Cr<sub>2</sub>TiO<sub>4</sub> (space group I4<sub>1</sub>/amd) by r2SCAN+U => electron DOS effective mass 1.9 m0, conduction-band effective DOS at 300 K 6.5e+19 cm^-3, CB1–CB2 separation within the CBM spin channel 0.08 eV, hole eff. mass 4.2 m0, hole DOS mass m<sub>dh</sub> 4.6 m0, valence band effective density of states N<sub>v</sub> at 300 K 2.5e+20 cm^-3
AgCuCdGeSe4 (space group I-4) by r2SCAN+rVV10 => electron DOS effective mass 0.040 m0, conduction-band effective DOS at 300 K 2e+17 cm^-3, energy separation between the two lowest conduction bands 1.87 eV, hole eff. mass 0.67 m0, hole DOS mass m<sub>dh</sub> 1.3 m0, valence band effective density of states N<sub>v</sub> at 300 K 3.9e+19 cm^-3
Ba<sub>2</sub>BiCmO<sub>6</sub> (space group P2<sub>1</sub>/c) by DFT (r2SCAN) => electron DOS effective mass 0.56 m0, conduction-band effective DOS at 300 K 1.1e+19 cm^-3, CB1–CB2 separation within the CBM spin channel 0.00 eV, hole eff. mass 1.5 m0, hole DOS mass m<sub>dh</sub> 3.1 m0, valence band effective density of states N<sub>v</sub> at 300 K 1.4e+20 cm^-3
Li<sub>9</sub>NS<sub>3</sub> (space group Pm-3m) by DFT (r2SCAN) => electron DOS effective mass 0.61 m0, conduction-band effective DOS at 300 K 1.2e+19 cm^-3, energy separation between the two lowest conduction bands 0.00 eV, hole eff. mass 2.2 m0, hole DOS mass m<sub>dh</sub> 5.3 m0, valence band effective density of states N<sub>v</sub> at 300 K 3.1e+20 cm^-3
PtS<sub>6</sub>Cl<sub>2</sub> (space group P-1) by r2SCAN+rVV10 => electron DOS effective mass 3.7 m0, conduction-band effective DOS at 300 K 1.8e+20 cm^-3, energy separation between the two lowest conduction bands 0.32 eV, hole eff. mass 1.3 m0, hole DOS mass m<sub>dh</sub> 1.3 m0, valence band effective density of states N<sub>v</sub> at 300 K 3.9e+19 cm^-3
Cs<sub>4</sub>SrH<sub>6</sub> (space group R-3c) by r2SCAN+rVV10 => electron DOS effective mass 3.9 m0, conduction-band effective DOS at 300 K 1.9e+20 cm^-3, energy separation between the two lowest conduction bands 0.10 eV, hole eff. mass 1.7 m0, hole DOS mass m<sub>dh</sub> 2.1 m0, valence band effective density of states N<sub>v</sub> at 300 K 7.5e+19 cm^-3
Ba<sub>2</sub>YMnS<sub>5</sub> (space group Cmc2<sub>1</sub>) by r2SCAN+rVV10 => electron DOS effective mass 4.0 m0, conduction-band effective DOS at 300 K 2e+20 cm^-3, CB1–CB2 separation within the CBM spin channel 0.02 eV, hole eff. mass 5.3 m0, hole DOS mass m<sub>dh</sub> 6.6 m0, valence band effective density of states N<sub>v</sub> at 300 K 4.3e+20 cm^-3
LiCuZrSeS<sub>2</sub> (space group Cmcm) by DFT (r2SCAN) => electron DOS effective mass 2.5 m0, conduction-band effective DOS at 300 K 1e+20 cm^-3, energy separation between the two lowest conduction bands 0.00 eV, hole eff. mass 0.48 m0, hole DOS mass m<sub>dh</sub> 0.91 m0, valence band effective density of states N<sub>v</sub> at 300 K 2.2e+19 cm^-3
CaPdCl6 (space group P-31c) by r2SCAN+rVV10 => electron DOS effective mass 14 m0, conduction-band effective DOS at 300 K 1.3e+21 cm^-3, energy separation between the two lowest conduction bands 0.00 eV, hole eff. mass 9.5 m0, hole DOS mass m<sub>dh</sub> 14 m0, valence band effective density of states N<sub>v</sub> at 300 K 1.4e+21 cm^-3
C9H11AlO2Se (space group P-1) by r2SCAN+rVV10 => electron DOS effective mass 4.0 m0, conduction-band effective DOS at 300 K 2e+20 cm^-3, energy separation between the two lowest conduction bands 0.16 eV, hole eff. mass 4.1 m0, hole DOS mass m<sub>dh</sub> 3.9 m0, valence band effective density of states N<sub>v</sub> at 300 K 1.9e+20 cm^-3
CmHCl<sub>2</sub> (space group R3m) by r2SCAN+rVV10 => electron DOS effective mass 13 m0, conduction-band effective DOS at 300 K 1.1e+21 cm^-3, CB1–CB2 separation within the CBM spin channel 0.10 eV, hole eff. mass 1.9 m0, hole DOS mass m<sub>dh</sub> 2.0 m0, valence band effective density of states N<sub>v</sub> at 300 K 7.3e+19 cm^-3
Na<sub>4</sub>Ni<sub>7</sub>(PO<sub>4</sub>)<sub>6</sub> (space group Cm) by r2SCAN+U => electron DOS effective mass 17 m0, conduction-band effective DOS at 300 K 1.8e+21 cm^-3, CB1–CB2 separation within the CBM spin channel 0.09 eV, hole eff. mass 8.1 m0, hole DOS mass m<sub>dh</sub> 6.0 m0, valence band effective density of states N<sub>v</sub> at 300 K 3.7e+20 cm^-3
ordered Cs<sub>0.5</sub>K<sub>0.5</sub>I (space group R-3m) by r2SCAN+rVV10 => electron DOS effective mass 0.35 m0, conduction-band effective DOS at 300 K 5.1e+18 cm^-3, energy separation between the two lowest conduction bands 1.37 eV, hole eff. mass 2.5 m0, hole DOS mass m<sub>dh</sub> 3.9 m0, valence band effective density of states N<sub>v</sub> at 300 K 1.9e+20 cm^-3
Sr₂EuTaO₆ (space group R3̄) by DFT (r2SCAN) => electron DOS effective mass 8.6 m0, conduction-band effective DOS at 300 K 6.4e+20 cm^-3, CB1–CB2 separation within the CBM spin channel 3.13 eV, separation between E<sub>c</sub>↑ and E<sub>c</sub>↓ 2.99 eV, hole eff. mass 4.9 m0, hole DOS mass m<sub>dh</sub> 7.1 m0
TbWB<sub>4</sub> (space group Pbam) by DFT (r2SCAN) => electron DOS effective mass 1.6 m0, conduction-band effective DOS at 300 K 5.3e+19 cm^-3, energy separation between the two lowest conduction bands 0.12 eV, hole eff. mass 0.37 m0, hole DOS mass m<sub>dh</sub> 1.2 m0, valence band effective density of states N<sub>v</sub> at 300 K 3.3e+19 cm^-3
PbP<sub>7</sub> (space group P2<sub>1</sub>/c) by DFT (r2SCAN) => electron DOS effective mass 1.7 m0, conduction-band effective DOS at 300 K 5.5e+19 cm^-3, energy separation between the two lowest conduction bands 0.03 eV, hole eff. mass 0.51 m0, hole DOS mass m<sub>dh</sub> 0.73 m0, valence band effective density of states N<sub>v</sub> at 300 K 1.6e+19 cm^-3
BaAg<sub>2</sub>SiTe<sub>2</sub>Se<sub>2</sub> (space group Fmm2) by r2SCAN+rVV10 => electron DOS effective mass 0.21 m0, conduction-band effective DOS at 300 K 2.4e+18 cm^-3, energy separation between the two lowest conduction bands 1.52 eV, hole eff. mass 0.41 m0, hole DOS mass m<sub>dh</sub> 0.42 m0, valence band effective density of states N<sub>v</sub> at 300 K 6.8e+18 cm^-3
Sr<sub>2</sub>BiBr (space group R-3m) by r2SCAN+rVV10 => electron DOS effective mass 0.22 m0, conduction-band effective DOS at 300 K 2.6e+18 cm^-3, energy separation between the two lowest conduction bands 1.60 eV, hole eff. mass 1.3 m0, hole DOS mass m<sub>dh</sub> 1.9 m0, valence band effective density of states N<sub>v</sub> at 300 K 6.7e+19 cm^-3
Rb2H7P3O9 (space group P-1) by DFT (r2SCAN) => electron DOS effective mass 2.2 m0, conduction-band effective DOS at 300 K 8.1e+19 cm^-3, energy separation between the two lowest conduction bands 0.18 eV, hole eff. mass 23 m0, hole DOS mass m<sub>dh</sub> 15 m0, valence band effective density of states N<sub>v</sub> at 300 K 1.5e+21 cm^-3
ErMoO<sub>4</sub>Br (space group P-1) by DFT (r2SCAN) => electron DOS effective mass 1.9 m0, conduction-band effective DOS at 300 K 6.4e+19 cm^-3, energy separation between the two lowest conduction bands 0.12 eV, hole eff. mass 1.2 m0, hole DOS mass m<sub>dh</sub> 5.8 m0, valence band effective density of states N<sub>v</sub> at 300 K 3.5e+20 cm^-3
MnAl<sub>2</sub>WO<sub>8</sub> (space group Cmmm) by r2SCAN+U => electron DOS effective mass 1.2 m0, conduction-band effective DOS at 300 K 3.1e+19 cm^-3, CB1–CB2 separation within the CBM spin channel 0.33 eV, hole eff. mass 1.9 m0, hole DOS mass m<sub>dh</sub> 1.9 m0, valence band effective density of states N<sub>v</sub> at 300 K 6.8e+19 cm^-3
Na<sub>2</sub>V<sub>3</sub>Br<sub>8</sub> (space group R-3m) by r2SCAN+U+rVV10 => electron DOS effective mass 3.6 m0, conduction-band effective DOS at 300 K 1.7e+20 cm^-3, CB1–CB2 separation within the CBM spin channel 0.02 eV, hole eff. mass 18 m0, hole DOS mass m<sub>dh</sub> 9.5 m0, valence band effective density of states N<sub>v</sub> at 300 K 7.4e+20 cm^-3
Li3YSc2Te6 (space group C2/m) by r2SCAN+rVV10 => electron DOS effective mass 1.3 m0, conduction-band effective DOS at 300 K 3.8e+19 cm^-3, energy separation between the two lowest conduction bands 0.23 eV, hole eff. mass 0.45 m0, hole DOS mass m<sub>dh</sub> 1.1 m0, valence band effective density of states N<sub>v</sub> at 300 K 2.7e+19 cm^-3
AgHg2BSe4 (space group I-4) by r2SCAN+rVV10 => electron DOS effective mass 0.034 m0, conduction-band effective DOS at 300 K 1.5e+17 cm^-3, energy separation between the two lowest conduction bands 2.04 eV, hole eff. mass 0.62 m0, hole DOS mass m<sub>dh</sub> 1.1 m0, valence band effective density of states N<sub>v</sub> at 300 K 2.8e+19 cm^-3
Fr<sub>3</sub>HI<sub>2</sub> (space group P-3m1) by r2SCAN+rVV10 => electron DOS effective mass 0.45 m0, conduction-band effective DOS at 300 K 7.6e+18 cm^-3, energy separation between the two lowest conduction bands 0.78 eV, hole eff. mass 11 m0, hole DOS mass m<sub>dh</sub> 14 m0, valence band effective density of states N<sub>v</sub> at 300 K 1.2e+21 cm^-3
Rb<sub>6</sub>HCl<sub>2</sub>F<sub>3</sub> (space group C2/m) by r2SCAN+rVV10 => electron DOS effective mass 1.9 m0, conduction-band effective DOS at 300 K 6.4e+19 cm^-3, energy separation between the two lowest conduction bands 0.52 eV, hole eff. mass 8.4 m0, hole DOS mass m<sub>dh</sub> 10 m0, valence band effective density of states N<sub>v</sub> at 300 K 8.3e+20 cm^-3
Co<sub>2</sub>OF<sub>3</sub> (space group C2/m) by r2SCAN+U => electron DOS effective mass 4.3 m0, conduction-band effective DOS at 300 K 2.3e+20 cm^-3, CB1–CB2 separation within the CBM spin channel 0.21 eV, separation between E<sub>c</sub>↑ and E<sub>c</sub>↓ 0.55 eV, hole eff. mass 14 m0, hole DOS mass m<sub>dh</sub> 7.0 m0
MgTa2(P2O7)3 (space group P21/c) by DFT (r2SCAN) => electron DOS effective mass 6.3 m0, conduction-band effective DOS at 300 K 3.9e+20 cm^-3, energy separation between the two lowest conduction bands 0.00 eV, hole eff. mass 7.2 m0, hole DOS mass m<sub>dh</sub> 11 m0, valence band effective density of states N<sub>v</sub> at 300 K 8.9e+20 cm^-3
ordered K<sub>0.5</sub>Na<sub>0.5</sub>Cl (space group R-3m) by r2SCAN+rVV10 => electron DOS effective mass 0.43 m0, conduction-band effective DOS at 300 K 7e+18 cm^-3, energy separation between the two lowest conduction bands 2.02 eV, hole eff. mass 3.8 m0, hole DOS mass m<sub>dh</sub> 5.6 m0, valence band effective density of states N<sub>v</sub> at 300 K 3.3e+20 cm^-3
SrCu<sub>2</sub>GeS<sub>4</sub> (space group P3<sub>2</sub>21) by DFT (r2SCAN) => electron DOS effective mass 1.1 m0, conduction-band effective DOS at 300 K 3e+19 cm^-3, energy separation between the two lowest conduction bands 0.32 eV, hole eff. mass 1.1 m0, hole DOS mass m<sub>dh</sub> 1.4 m0, valence band effective density of states N<sub>v</sub> at 300 K 4.2e+19 cm^-3
LiMnScF<sub>6</sub> (space group P-31c) by r2SCAN+U => electron DOS effective mass 18 m0, conduction-band effective DOS at 300 K 1.9e+21 cm^-3, CB1–CB2 separation within the CBM spin channel 0.01 eV, hole DOS mass m<sub>dh</sub> 32 m0, valence band effective density of states N<sub>v</sub> at 300 K 4.5e+21 cm^-3, energy separation to the next valence band of the same spin 0.00 eV
Hg<sub>3</sub>GeSe<sub>2</sub>F<sub>6</sub> (space group P-3m1) by r2SCAN+rVV10 => electron DOS effective mass 0.74 m0, conduction-band effective DOS at 300 K 1.6e+19 cm^-3, energy separation between the two lowest conduction bands 1.55 eV, hole eff. mass 2.6 m0, hole DOS mass m<sub>dh</sub> 9.7 m0, valence band effective density of states N<sub>v</sub> at 300 K 7.5e+20 cm^-3